DFT results

- Na2V3O8 (P4bm): PBE+U volume 16 Å³ per atom
- cubic cesium lead trifluoride, +0.5% uniaxial strain along [111]: DFT-LDA computed smallest direct gap 2.209 eV
- Zn4SbB3O10 (Cm, no. 8), +3% uniaxial strain along [100]: PET-MAD-S 1.6 (machine-learned potential) volume 11 Å³ per atom
- lithium hydrogen sulfide (Pmc2_1, no. 26): PBEsol+D3(BJ) (remark: doubtful: it includes the strain energy of another functional's geometry) formation energy -0.8 eV per atom [measured: LiHS (phase not stated): formation enthalpy = -60.1 kcal/mol (298 K)]